DFT-r2SCAN run on Bi1 La4 Pb1 (I4mm, tetragonal) finished: theoretical density = 7.71 g/cm^3, decomposition energy (negative if stable) = -11 meV/atom, E_coh = 4.27 eV per atom, electronic DOS g(E_F) = 0.49 per eV per atom
DFT-PBE run on Cr1 F6 Rh1 (R-3, rhombohedral) finished: theoretical density = 4.52 g/cm^3, decomposition energy (negative if stable) = 15 meV/atom, E_coh = 4.17 eV per atom
r2SCAN+U run on F6 Ti1 V1 (P21/c, monoclinic) finished: theoretical density = 3.13 g/cm^3, decomposition energy (negative if stable) = -8 meV/atom
DFT-r2SCAN run on Ag1 C2 Rb1 (P4/mmm, tetragonal) finished: theoretical density = 3.37 g/cm^3, E_coh = 4.39 eV per atom
DFT-r2SCAN run on Cs1 Cu1 Hg2 S3 (P42/mmc, tetragonal) finished: theoretical density = 6.41 g/cm^3, decomposition energy (negative if stable) = 54 meV/atom, E_coh = 2.56 eV per atom, electronic DOS g(E_F) = 0.01 per eV per atom
DFT-r2SCAN run on Li4BrF3 (P-62c) finished: theoretical density = 2.34 g/cm^3, decomposition energy (negative if stable) = 83 meV/atom
DFT-r2SCAN run on B2 Gd1 Ir2 (I4/mmm, tetragonal) finished: theoretical density = 13.05 g/cm^3, decomposition energy (negative if stable) = 74 meV/atom, E_coh = 6.88 eV per atom, electronic DOS g(E_F) = 0.27 per eV per atom
DFT-r2SCAN run on Mo2 P1 V1 (P42/mmc, tetragonal) finished: theoretical density = 8.35 g/cm^3, decomposition energy (negative if stable) = 135 meV/atom, E_coh = 5.21 eV per atom, electronic DOS g(E_F) = 0.48 per eV per atom